Bi1 Ir2 S2 Sb1 (P21) by r²SCAN+rVV10 -> calculated band gap 1.2 eV
CsSnBr3 (cesium tin bromide) (C2/m) by r²SCAN+rVV10 -> ρ_calc 4.38 g/cm³, energy above the convex hull of competing phases 12 meV/atom, cohesive energy (E_coh) 3.08 eV per atom
B1 O3 Sb1 (Pc) by HSE06 -> calculated band gap 4.4 eV
Cd2 Co3 O8 (P-1) by r²SCAN+U -> mean atomic volume 11 Å3/atom
Ir2 U1 Zn3 (P6/mmm) by GGA-PBE -> mean atomic volume 17 Å3/atom
Pa1 Te3 (Cmcm) by rev-vdW-DF2 -> magnetic moment per atom 0.0 μB/atom
CsCl-type YIn by GGA-PBE -> E_f -0.5 eV per atom
F6 Hg2 Th1 (Ibam) by r²SCAN+rVV10 -> mean atomic volume 17 Å3/atom